Calculated properties

Within rev-vdW-DF2, the band of the symmetric Hf-Cl stretch of Cl bonded to Hf (mixed with the antisymmetric In-O stretch of OH bonded to three In; one mode per cell) at the reacting site after the step O-H* + HfCl4 → O-HfCl3* + HCl on hydroxylated bixbyite In2O3(111) surface with 3.4 bridging OH/nm² (1.8 nm² supercell) (remark: not checked against measurements; noisy force constants; the product may have lower forms; less sure, as it couples to atoms that were held) is found to have an infrared intensity (per cell, field normal to the surface) of 11 km/mol.
Within rev-vdW-DF2, the band of the antisymmetric C-H stretch of CH3 bonded to C (12 modes per cell) at the reacting site after the step Si-H* + Mo(NtBu)2(NMe2)2 → Si-Mo(NtBu)2(NMe2)* + HNMe2 on Si(100)-(2×1) with the dangling bond of each dimer atom saturated by H (1.2 nm² supercell) (remark: not checked against measurements; the product may have lower forms) is found to have an infrared intensity (per cell, field normal to the surface) of 32 km/mol.
Within r2SCAN+rVV10, the band of the O-H stretch of hydrogen-bonded OH bonded to Ga (one mode per cell) at the reacting site before the step O-ZrCl3* + H2O → O-ZrCl2(OH)* + HCl (earlier: ZrCl4 binds at O-H and loses Cl as HCl) on amorphous InGaZnO4 surface carrying 6.9 × 10¹⁴ OH/cm² (1.2 nm² supercell) (remark: not checked against measurements; one small patch, and a learned potential made the glass; other bonds also changed, which the equation doesn't show) is found to have an infrared intensity (per cell, field normal to the surface) of 1.1 km/mol.
Within PBEsol, the band of the bend of OH bonded to Si (mixed with the motion of the slab's own bonds; the 3rd highest in wavenumber of 3 such; one mode per cell) at the reacting site before the step O-H* + SiMe3(OEt) → O-SiMe2(OEt)* + CH4 on amorphous SiO2 surface carrying 4.1 × 10¹⁴ OH/cm² (1.5 nm² supercell) (remark: not checked against measurements; one small patch, and a learned potential made the glass; less sure, as it couples to atoms that were held) is found to have an infrared intensity (per cell, field normal to the surface) of 14 km/mol.
The band of the twist of CH2 bonded to two C (the higher in wavenumber of 2 such; one mode per cell) at the reacting site after the step Ru(chd)(CO)3 → Ru(chd)(CO)2* + CO (chd = 1,3-cyclohexadiene) on β-Si3N4(0001) (NH2: 6.0 nm⁻², NH: 6.0 nm⁻²) (1.5 nm² supercell) was studied in rev-vdW-DF2 (remark: not checked against measurements; the product may have lower forms), where its infrared intensity (per cell, field normal to the surface) equals 0.0 km/mol.
Within r2SCAN+rVV10, the band of the O-H stretch of weakly hydrogen-bonded OH bonded to three La (the higher in wavenumber of 2 such; one mode per cell) on hydroxylated hexagonal La2O3(0001) at a coverage of 10.0 OH per nm² (1.2 nm² supercell) (remark: not checked against measurements; one of several forms of this termination) is found to have an infrared intensity (per cell, field normal to the surface) of 6.1 km/mol.
The band of the rock of CH3 bonded to N (the 3rd highest in wavenumber of 4 such; one mode per cell) at the reacting site after the step SiMe3(NMe2) → SiMe3* + NMe2* on clean Mo(110) surface (1.1 nm² supercell) was studied in PBEsol (remark: not checked against measurements; the product may have lower forms), where its infrared intensity (per cell, field normal to the surface) equals 0.0 km/mol.
The band of the antisymmetric deformation of CH3 bonded to three Ru (6 modes per cell) at the reacting site after the step AlMe2* → AlMe* + Me* (earlier: AlMe3 monomer dissociates at its bond to Me) on clean Ru(0001) surface (1.0 nm² supercell) was studied in r2SCAN+rVV10 (remark: not checked against measurements; one Me had left the Al atom beforehand, which the equation doesn't show; the product may have lower forms), where its infrared intensity (per cell, field normal to the surface) equals 0.3 km/mol.
The band of the antisymmetric Mo-Cl stretch of Cl bonded to Ir and Mo (one mode per cell) at the reacting site after the step MoOCl4 → MoOCl3* + Cl* on clean Ir(111) surface (1.0 nm² supercell) was studied in PBEsol (remark: not checked against measurements; the product may have lower forms), where its infrared intensity (per cell, field normal to the surface) equals 0.0 km/mol.
The band of the Al-O stretch of OH bonded to Al (2 modes per cell) at the reacting site after the step O-H* + HfCl4 → O-HfCl3* + HCl on AlN(10-10), with one OH on each top Al and one H on each top N (0.9 nm² cell) was studied in r2SCAN+rVV10 (remark: not checked against measurements; the product may have lower forms), where its infrared intensity (per cell, field normal to the surface) equals 21 km/mol.
The band of the bend of OH bonded to two Hf (the 2nd highest in wavenumber of 3 such; one mode per cell) at the reacting site after the step O-H* + HfCl4 → O-HfCl3* + HCl on HfO2(-111) (monoclinic, hydroxylated, terminal OH 2.3/nm², bridging OH 2.3/nm²) (1.3 nm² supercell) was studied in rev-vdW-DF2 (remark: not checked against measurements; the product may have lower forms), where its infrared intensity (per cell, field normal to the surface) equals 14 km/mol.
The band of the Si-H stretch of SiH3 bonded to Si (the higher in wavenumber of 2 such; 2 modes per cell) at the reacting site after the step Si2H6(g) → Si2H5* + H* (at the two atoms of one dimer (bare Si and bare Si)) on bare Si0.5Ge0.5(001)-2×1 (2.5 nm² supercell) was studied in r2SCAN+rVV10 (remark: not checked against measurements; the product may have lower forms), where its infrared intensity (per cell, field normal to the surface) equals 48 km/mol.
Within r2SCAN+rVV10, the band of the Si-S stretch of SH bonded to Si and Zn (one mode per cell) at the reacting site after the step S-H* + SiMe3(NMe2) → S-SiMe3* + HNMe2 on one-third dissociated H2S monolayer on zinc-blende ZnS(110) (one molecule per surface Zn, fragments SH and H) (1.2 nm² supercell) (remark: not checked against measurements; the product may have lower forms) is found to have an infrared intensity (per cell, field normal to the surface) of 14 km/mol.